First-principles data

DFT (r2SCAN) run on Ta2O5 (tantala) (Pmmn) finished: bulk modulus = 215 GPa
DFT (r2SCAN) run on MnFeSn4 (P4/m) finished: bulk modulus = 64 GPa
DFT (r2SCAN) run on AlVMoO7 (P-1) finished: bulk modulus = 97 GPa
DFT (r2SCAN) run on Zr2O3Se (P21) finished: bulk modulus = 127 GPa
DFT (r2SCAN) run on Sc3Nb6C8 (P-31m) finished: bulk modulus = 223 GPa
DFT (r2SCAN) run on BiGaO3 (I4/m) finished: bulk modulus = 64 GPa
r2SCAN+rVV10 run on AuNb2S4 (R-3m) finished: bulk modulus = 66 GPa
DFT (r2SCAN) run on KAg2Au3 (P6/mmm) finished: bulk modulus = 81 GPa
DFT (r2SCAN) run on Ti2Ta2C2Sb (P63/mmc) finished: bulk modulus = 196 GPa
DFT (r2SCAN) run on Ti2FePd (Fm-3m) finished: bulk modulus = 148 GPa
DFT (r2SCAN) run on HfAs2O7 (C2) finished: bulk modulus = 91 GPa
DFT (r2SCAN) run on CsBa7Ir12O38 (R3) finished: bulk modulus = 120 GPa
DFT (r2SCAN) run on Cs4TeO5 (C2) finished: bulk modulus = 26 GPa
DFT (r2SCAN) run on Mn2Ni3Si (P6_3/mmc) finished: bulk modulus = 168 GPa
r2SCAN+rVV10 run on SnTe (tin(II) telluride) (Pnma) finished: bulk modulus = 26 GPa [lab value: SnTe (cubic, Fm-3m): bulk modulus 43.5 GPa (300 K)]
r2SCAN+U run on La2Ni2O5 (C2/c) finished: bulk modulus = 135 GPa
DFT (r2SCAN) run on Cu2BeGeSe4 (I-42m) finished: bulk modulus = 72 GPa
r2SCAN+rVV10 run on Ba2Sr3CaMg2Si4O16 (P3m1) finished: bulk modulus = 115 GPa
r2SCAN+rVV10 run on Cs2Li4SrGe16Si8P24 (P4/m) finished: bulk modulus = 32 GPa
DFT (r2SCAN) run on Li6Zn6SbO4(AsO4)5 (P1) finished: bulk modulus = 76 GPa
r2SCAN+rVV10 run on Sr4Bi2Te (I-42d) finished: bulk modulus = 33 GPa
DFT (r2SCAN) run on Be4TeO7 (P6_3mc) finished: bulk modulus = 201 GPa
DFT (r2SCAN) run on Zn2Ga2O5 (Cmcm) finished: bulk modulus = 68 GPa
DFT (r2SCAN) run on Ag4CdGe2S7 (Cc) finished: bulk modulus = 53 GPa